Calculated properties

wurtzite gallium(III) nitride, point defect Ag<sub>Ga</sub>, spin state with total moment 3 μB for defect charge +1 and 2 μB for defect charge 0 / r2SCAN (remark: this method missed its lab check) / (0/+1) charge transition level above the VBM 0.29 eV / (0/+1) charge transition level below the CBM 2.08 eV